{"formula": "InGa2AlSb4", "sg": "P3m1", "xc": "PET-MAD-S 1.6 (machine-learned potential)", "C44 [GPa]": 21.13, "ν_VRH": 0.266, "Vickers hardness HV from an empirical formula [GPa]": 3.960, "vL (polycrystal) [km/s]": 3.968, "transverse elastic wave velocity in the polycrystal [km/s]": 2.241, "Debye temperature ΘD from the average sound velocity [K]": 237.4}
{"formula": "LiLaPtSn", "sg": "F-43m", "xc": "PBEsol", "E_form [eV atom⁻¹]": -0.8}